Computed values

amorphous InGaO_x (In/Ga = 1/2), In atom (with a share of the trapped electrons; neighbours O at 2.22, 2.24, 2.25 and 2.31 Å; nearest metal Ga at 2.75 Å; 1.69 Å from the defect) at an O vacancy holding one H (charge -1; as H on metal; the missing O was bonded to 1 In and 2 Ga; nearest metals Ga at 1.6 Å, In at 1.7 Å, Ga at 2.1 Å, Ga at 3.2 Å and Ga at 3.8 Å)
functional: LAK ΔSCF on r2SCAN geometries
remark: not checked against measurements; a learned potential made the glass; metals trap two of the electrons, and in HSE06 such forms are almost never as stable as charge +1; without the cell's charged background, about 0.2 eV higher per unit of positive charge
In 3d chemical shift in binding energy, referenced to the average of all In sites in the defect-free film: -0.36 eV

amorphous In-Zn oxide (In:Zn = 1:2), In atom (with a share of the trapped electrons; neighbours O at 2.16, 2.21, 2.24 and 2.25 Å; nearest metal Zn at 2.88 Å; 3.12 Å from the defect) at interstitial H (charge -1; as a hydroxyl; nearest metals Zn at 2.4 Å, Zn at 2.4 Å, In at 2.6 Å, In at 2.7 Å and Zn at 2.7 Å)
functional: LAK ΔSCF on r2SCAN geometries
remark: not checked against measurements; a learned potential made the glass; it may ionize in a larger cell; metals trap two of the electrons, and in HSE06 such forms are almost never as stable as charge +1; includes a lasting rearrangement of the glass; without the cell's charged background, about 0.2 eV higher per unit of positive charge
In 3d chemical shift in binding energy, referenced to the average of all In sites in the defect-free film: -0.87 eV

amorphous In-Ga-Zn oxide (In:Ga:Zn = 3:2:1), In atom (neighbours O at 2.01, 2.05, 2.07, 2.25 and 2.44 Å; nearest metal In at 3.06 Å; 2.28 Å from the defect) at an O vacancy (charge +2; the missing O was bonded to 3 In and 1 Ga; nearest metals In at 2.3 Å, In at 2.4 Å, Ga at 2.4 Å, In at 2.5 Å and Ga at 3.7 Å)
functional: LAK ΔSCF on r2SCAN geometries
remark: not checked against measurements; a learned potential made the glass; without the cell's charged background, about 0.2 eV higher per unit of positive charge
In 3d chemical shift in binding energy, referenced to the average of all In sites in the defect-free film: 0.50 eV

amorphous mixed oxide of indium, gallium and zinc in the atomic proportions 3:1:1, In atom (with a share of the trapped electrons; neighbours O at 2.11, 2.16, 2.20 and 2.21 Å; nearest metal In at 2.71 Å; 2.74 Å from the defect) at interstitial H (charge -1; as a hydroxyl; nearest metals Zn at 2.4 Å, Zn at 2.7 Å, In at 2.7 Å, In at 2.9 Å and In at 2.9 Å)
functional: HSE06 ΔSCF on r2SCAN geometries
remark: not checked against measurements; a learned potential made the glass; metals trap two of the electrons, and in HSE06 such forms are almost never as stable as charge +1; includes a lasting rearrangement of the glass; without the cell's charged background, about 0.2 eV higher per unit of positive charge
In 3d chemical shift in binding energy, referenced to the average of all In sites in the defect-free film: -0.16 eV

amorphous mixed oxide of indium, gallium and zinc in the atomic proportions 1:1:4, In atom (neighbours O at 2.06, 2.08, 2.16, 2.22 and 2.27 Å; nearest metal Zn at 2.98 Å), non-defective cell, melt-quench realization 6
functional: HSE06 ΔSCF on r2SCAN geometries
remark: not checked against measurements; a learned potential made the glass
In 3d chemical shift in binding energy, referenced to the average of all In sites in the defect-free film: -0.07 eV

amorphous mixed oxide of indium, gallium and zinc in the atomic proportions 2:3:1, In atom (neighbours O at 2.12, 2.12, 2.18, 2.19, 2.22 and 2.23 Å; nearest metal Ga at 3.14 Å; 2.6 Å from the defect) at interstitial H (charge +1; as a hydroxyl; nearest metals Ga at 2.5 Å, In at 2.6 Å, In at 2.8 Å, In at 2.8 Å and In at 3.1 Å)
functional: HSE06 ΔSCF on r2SCAN geometries
remark: not checked against measurements; a learned potential made the glass; without the cell's charged background, about 0.2 eV higher per unit of positive charge
In 3d chemical shift in binding energy, referenced to the average of all In sites in the defect-free film: 0.12 eV

In2O3 in the amorphous phase, In atom (neighbours O at 2.08, 2.08, 2.12, 2.18 and 2.18 Å; nearest metal In at 3.24 Å; 2.55 Å from the defect) at interstitial H (charge +1; as a hydroxyl; nearest metals In at 2.5 Å, In at 2.6 Å, In at 2.7 Å, In at 2.8 Å and In at 3.0 Å)
functional: r2SCAN ΔSCF
remark: not checked against measurements; a learned potential made the glass; without the cell's charged background, about 0.2 eV higher per unit of positive charge
In 3d chemical shift in binding energy, referenced to the average of all In sites in the defect-free film: 0.29 eV

amorphous In-Ga-Zn oxide (In:Ga:Zn = 2:1:3), In atom (with a share of the trapped electrons; neighbours O at 2.17, 2.31, 2.37 and 2.47 Å; nearest metal Zn at 3.21 Å; 1.79 Å from the defect) at an O vacancy with one H 2.6 Å away (charge -1; as H on metal; the missing O was bonded to 3 In and 1 Zn; the metals nearest to the vacant site are In at 1.8 Å, Zn at 2.3 Å, In at 2.3 Å, In at 2.6 Å and Zn at 2.8 Å)
functional: LAK ΔSCF on r2SCAN geometries
remark: not checked against measurements; a learned potential made the glass; it may ionize in a larger cell; metals trap two of the electrons, and in HSE06 such forms are almost never as stable as charge +1; without the cell's charged background, about 0.2 eV higher per unit of positive charge
In 3d chemical shift in binding energy, referenced to the average of all In sites in the defect-free film: -0.62 eV